DFT results

We ran HSE on the complex formed by phosphorus substituting for silicon and carbon substituting for oxygen in quartz (silicon(IV) oxide) (P3_221) (net spin 1 μB at charge 0 and 0 μB at charge -1) and found that its generalised configuration coordinate offset ΔQ between the 0 and -1 charge states is 1.88 amu^½ Å and its ΔR_max between charge states 0 and -1 is 0.18 Å.
When titanium substituting for magnesium in magnesium monoxide (net spin 1 μB at charge +1 and 2 μB at charge 0) is calculated with DD-r²SCAN, the generalised configuration coordinate offset ΔQ between the +1 and 0 charge states is 1.17 amu^½ Å and the ΔR_max between charge states +1 and 0 is 0.13 Å.
We ran DD-r²SCAN on the complex formed by interstitial carbon and phosphorus substituting for carbon in 4H-carborundum (P6_3mc) (on the hexagonal site of C, net spin 0 μB at charge +3 and 1 μB at charge +2, in a metastable form at charge +2) (remark: it has rearranged away from the named sites; the pair isn't bound at some charges) and found that its generalised configuration coordinate offset ΔQ between the +3 and +2 charge states is 1.50 amu^½ Å and its ΔR_max between charge states +3 and +2 is 0.20 Å.
We ran HISS on the complex formed by sulfur substituting for nitrogen and manganese substituting for gallium in gallium mononitride (net spin 4 μB at charge +1 and 5 μB at charge 0, in a metastable form at charge +1) and found that its generalised configuration coordinate offset ΔQ between the +1 and 0 charge states is 1.55 amu^½ Å and its ΔR_max between charge states +1 and 0 is 0.17 Å.